Computed values

RuPd (P4/mmm) / GGA-PBE / density of states within about 0.4 eV of the Fermi level: 1.484 states/eV per atom
orthorhombic FeSe (Cmme), +1.5% biaxial strain in (001), no Poisson relaxation / DFT-LDA / density of states within about 0.4 eV of the Fermi level: 0.733 states/eV per atom / largest spin moment on one atom: 1.778 μB
W2MoReS8 (P3m1) / r2SCAN+D3(BJ) / density of states within about 0.4 eV of the Fermi level: 0.277 states/eV per atom
Ta5Ge3 (tantalum germanide) (I4/mcm), +1% biaxial strain in (001), no Poisson relaxation / GGA-PBEsol / density of states within about 0.4 eV of the Fermi level: 0.390 states/eV per atom
Y-Cu-Ga compound Y2CuGa8 (P4/mmm), -0.5% uniaxial strain parallel to [100] / DFT-LDA / density of states within about 0.4 eV of the Fermi level: 0.372 states/eV per atom
CrMn3O8 (chromium manganese oxide) (C2/m), -1.6% uniaxial strain parallel to [001] / GGA-PBE / density of states within about 0.4 eV of the Fermi level: 0.288 states/eV per atom / spin polarisation near the Fermi level: -44.97 % / largest spin moment on one atom: 2.528 μB / energy relative to the unstrained cell: 0.715 meV/atom / uniaxial stress, positive in tension: -1.635 GPa
Ba2AuGaF8 (barium gold gallium fluoride) (P4mm) / rev-vdW-DF2 / density of states within about 0.4 eV of the Fermi level: 0.140 states/eV per atom
Ta-Nb-Ru compound TaNbRu2 (P4mm), at p = 4 GPa / WC (remark: doubtful: the average over energy may be far from the value at the Fermi level itself, and can even change the other way) / density of states within about 0.4 eV of the Fermi level: 0.857 states/eV per atom